Simulation summary

ordered Ta$_{0.5}$Nb$_{0.5}$SiC$_{2}$ (space group #156) by PBEsol+DMFT => maximum long-time d-shell magnetic moment in the paramagnetic phase 0.087 μB, instantaneous d-shell moment (maximum over sites) 1.620 μB, quasi-particle mass in units of the bare band mass 1.034
zircon-type lutetium vanadate (space group #141) by PBEsol+DMFT => maximum long-time d-shell magnetic moment in the paramagnetic phase 0.000 μB, instantaneous d-shell moment (maximum over sites) 1.476 μB
cobalt palladium copper nitride (CoPdCu$_{2}$N) (space group #123), -4.5% (001) biaxial strain by PBEsol+DMFT (remark: doubtful: differences from other cells or methods may come from unequal k-meshes, smearings or other settings) => maximum long-time d-shell magnetic moment in the paramagnetic phase 1.434 μB, instantaneous d-shell moment (maximum over sites) 1.734 μB
VGe$_{2}$ (vanadium digermanide) (space group #139) by PBEsol+DMFT => maximum long-time d-shell magnetic moment in the paramagnetic phase 0.196 μB, instantaneous d-shell moment (maximum over sites) 1.901 μB, quasi-particle mass in units of the bare band mass 1.249
Rh-Pt-Al compound Rh$_{3}$PtAl$_{4}$ (space group #123) by PBEsol+DMFT => maximum long-time d-shell magnetic moment in the paramagnetic phase 0.067 μB, instantaneous d-shell moment (maximum over sites) 1.125 μB, quasi-particle mass in units of the bare band mass 1.079
Ta-V-Al-Sn compound Ta$_{2}$V$_{2}$AlSn (space group #12) by PBEsol+DMFT => maximum long-time d-shell magnetic moment in the paramagnetic phase 0.274 μB, instantaneous d-shell moment (maximum over sites) 1.901 μB, quasi-particle mass in units of the bare band mass 1.192
NiIn$_{2}$S$_{4}$ (nickel thioindate) (space group #12) by PBEsol+DMFT => maximum long-time d-shell magnetic moment in the paramagnetic phase 1.802 μB, instantaneous d-shell moment (maximum over sites) 1.868 μB
V$_{4}$CN$_{3}$ (space group #35) by PBEsol+DMFT => maximum long-time d-shell magnetic moment in the paramagnetic phase 0.153 μB, instantaneous d-shell moment (maximum over sites) 1.703 μB, quasi-particle mass in units of the bare band mass 1.255
HfZr2Rh6Ga3 (space group Immm) by PBEsol+DMFT => maximum long-time d-shell magnetic moment in the paramagnetic phase 0.064 μB, instantaneous d-shell moment (maximum over sites) 1.207 μB, quasi-particle mass in units of the bare band mass 1.055
ZnMnO3 (space group R-3) by PBEsol+DMFT => maximum long-time d-shell magnetic moment in the paramagnetic phase 2.949 μB, instantaneous d-shell moment (maximum over sites) 3.145 μB
ordered Zr$_{0.5}$Ti$_{0.5}$Cl$_{2}$F (space group #139) by PBEsol+DMFT => maximum long-time d-shell magnetic moment in the paramagnetic phase 1.921 μB, instantaneous d-shell moment (maximum over sites) 2.059 μB
Mg-Co-Pt-Cu compound Mg$_{2}$CoPtCu$_{4}$ (space group #139) by PBEsol+DMFT (remark: not the ground state) => maximum long-time d-shell magnetic moment in the paramagnetic phase 1.025 μB, instantaneous d-shell moment (maximum over sites) 1.527 μB, quasi-particle mass in units of the bare band mass 2.874
Y3PdAg2 (space group P4/mmm) by PBEsol+DMFT => maximum long-time d-shell magnetic moment in the paramagnetic phase 0.015 μB, instantaneous d-shell moment (maximum over sites) 0.744 μB, quasi-particle mass in units of the bare band mass 1.002
VW (space group Pm-3m) by PBEsol+DMFT => maximum long-time d-shell magnetic moment in the paramagnetic phase 0.108 μB, instantaneous d-shell moment (maximum over sites) 1.780 μB, quasi-particle mass in units of the bare band mass 1.113
ordered Hf$_{0.5}$Zr$_{0.5}$Mo$_{2}$ (space group #216) by PBEsol+DMFT => maximum long-time d-shell magnetic moment in the paramagnetic phase 0.065 μB, instantaneous d-shell moment (maximum over sites) 1.771 μB, quasi-particle mass in units of the bare band mass 1.070
CdI2-type nickel(IV) oxide by PBEsol+DMFT => maximum long-time d-shell magnetic moment in the paramagnetic phase 0.024 μB, instantaneous d-shell moment (maximum over sites) 1.212 μB
TiSi$_{2}$C$_{3}$ (space group #25), at the lattice parameters of ZrSi$_{2}$C$_{3}$ by PBEsol+DMFT => maximum long-time d-shell magnetic moment in the paramagnetic phase 0.011 μB, instantaneous d-shell moment (maximum over sites) 1.427 μB
vanadium tungsten nitride (V$_{5}$WN$_{6}$) (space group #189) by PBEsol+DMFT => maximum long-time d-shell magnetic moment in the paramagnetic phase 0.077 μB, instantaneous d-shell moment (maximum over sites) 1.675 μB, quasi-particle mass in units of the bare band mass 1.215
Nb-Zn compound Nb$_{2}$Zn (space group #139) by PBEsol+DMFT => maximum long-time d-shell magnetic moment in the paramagnetic phase 0.124 μB, instantaneous d-shell moment (maximum over sites) 1.768 μB, quasi-particle mass in units of the bare band mass 1.130
A15 Ti$_{3}$Au by PBEsol+DMFT => maximum long-time d-shell magnetic moment in the paramagnetic phase 0.209 μB, instantaneous d-shell moment (maximum over sites) 1.667 μB, quasi-particle mass in units of the bare band mass 1.231
MnP-type PdGe (space group Pnma) by PBEsol+DMFT => maximum long-time d-shell magnetic moment in the paramagnetic phase 0.000 μB, instantaneous d-shell moment (maximum over sites) 0.778 μB, quasi-particle mass in units of the bare band mass 1.015
Ta-Co-Cu-Al compound TaCoCuAl (space group #216) by PBEsol+DMFT => maximum long-time d-shell magnetic moment in the paramagnetic phase 0.163 μB, instantaneous d-shell moment (maximum over sites) 1.427 μB
W$_{2}$NbC$_{2}$Si (space group #8) by PBEsol+DMFT => maximum long-time d-shell magnetic moment in the paramagnetic phase 0.078 μB, instantaneous d-shell moment (maximum over sites) 1.694 μB, quasi-particle mass in units of the bare band mass 1.028
Ta-V compound Ta$_{2}$V (space group #139) by PBEsol+DMFT => maximum long-time d-shell magnetic moment in the paramagnetic phase 0.429 μB, instantaneous d-shell moment (maximum over sites) 1.880 μB, quasi-particle mass in units of the bare band mass 1.202